compound	space group	case	method	remark	longest center-to-vertex distance in the N coordination polyhedron [Å]
WHg₃N₄	I4̄2m	+1% uniaxial strain along [001]	DFT-r2SCAN	doubtful: a label or description may not fit the structure that was computed	1.882
C5H5Br2N	Pca21	-	r2SCAN+D3(BJ)	-	1.058